Simulation summary

According to HSE06 ΔSCF, an N atom (bonded to 4 Si at 1.80 to 2.03 Å; 2.0 Å from the defect's centre; 5.5 Å into the amorphous Si3N4 from the other interface) at a Si dangling bond (backed by three N) (charge +1; 6.4 Å into the amorphous Si3N4 from the interface) in a stack of Si₃N₄ with an overlayer of SiO₂ (model 2) (remark: atoms' shifts narrowly missed their lab check; one small model of the interface) has a core-level N 1s binding-energy shift (relative to the mean line inside the amorphous Si3N4 without the defect) of 2.08 eV.

According to PBE0-D3(BJ) on r2SCAN+rVV10 geometries, one triplet O2 molecule in a-HfO₂ (at one cell's bottleneck, in a ring of 4 Hf and 4 O atoms, centred 1.64 Å from the nearest atom of the undisturbed glass, closest contact O to O 2.11 Å) (remark: not checked against measurements; a learned potential made the glass; bonds of the glass change; the search can miss sites where the gas takes an electron or reacts; for the intact gas, which may also react with the glass; the gas is partly an ion, which semilocal DFT favours; some of the gas's spin passes to the glass; a lower path may be missing) has a barrier to permeation (highest point of the easiest path through the glass, relative to the free gas) of 3.59 eV and a barrier to diffusion (highest point of the easiest path through the glass, relative to the lowest site) of 2.33 eV.

At the r2SCAN on HSE06 geometries level, Hf on Ge's site next to N on O's site in alpha-quartz GeO2 in P3121 (charge +1, spin 1, about C1 symmetry, nucleus: O with 1 Ge at 1.74 Å and 1 Hf at 1.92 Å, 2.76 Å from the atom with the most spin) (remark: in a test radical the isotropic part was over 25% off the all-electron value) shows an isotropic ¹⁷O hyperfine coupling a of -7.47 MHz and an axial ¹⁷O hyperfine coupling b (A∥ = a + 2b) of -3.89 MHz.

At the rev-vdW-DF2 level, a SnSSe (Se-Sn-S from the bottom) on ZrSe₂ bilayer in AbC BcA stacking (site letters run upward, cations lowercase and anions uppercase, layers constrained to equal in-plane lattice constants) (remark: not checked against measurements) shows an electrostatic potential step (vacuum above minus below) of -420.6 mV, an interlayer shear mode of rigid layers of 12.4 cm-1 and an interlayer breathing mode of rigid layers of 30.7 cm-1.

At the PBEsol on HSE06 geometries level, a pair made of a B-for-C substitution and a Ge-for-Si substitution in 4H-SiC (4H polytype, charge +1, spin 1, on the hexagonal site of Si and the quasi-cubic site of C, about C1 symmetry, nucleus: Si with 3 C at 1.87 to 1.88 Å and 1 B at 2.00 Å, 2.0 Å from the atom with the most spin) (remark: the ground state is unsure; the isotropic part lacks core polarization) shows an isotropic ²⁹Si hyperfine coupling a of -3.58 MHz and an axial ²⁹Si hyperfine coupling b (A∥ = a + 2b) of -5.76 MHz.

According to RPBE on r2SCAN+rVV10 geometries, a short-circuited Au(110)/Hf₀.₅Zr₀.₅O₂(001)/Au(110) capacitor with a polar Pca2_1 film (8 cation layers thick, ordered alloy, fcc Au strained to match the film, abrupt interfaces, single domain, polarization relative to cubic fluorite) (remark: the same calculation in HSE06 missed its lab check; the electrode is strained by up to 6.0%; an electrode reconstructed) has an electron barrier (interface that the polarization points away from) of 2.76 eV, an electron barrier (interface that the polarization points toward) of 2.82 eV, a hole barrier (interface that the polarization points away from) of 1.46 eV and a hole barrier (interface that the polarization points toward) of 1.40 eV.

According to r2SCAN+rVV10, β-Si₃N₄(101̄0) after adsorption of 6.0 hydrogen atoms per nm² on the clean surface (lateral cell area of 1.32 nm²) (remark: a rebuilt layer, which a real surface needn't reach) has a shift of the vacuum level from the unmodified surface (against the potential deep in the slab) of -1.07 eV.

According to LAK on r2SCAN geometries, a Ga atom (bonded to 5 O at 1.80 to 2.29 Å) in amorphous Ga-Zn oxide (Ga:Zn = 5:1) (defect-free, quenched sample 3) (remark: such values missed their lab check; a learned potential made the glass) has a quadrupole coupling C_Q of ⁷¹Ga of 27.5 MHz.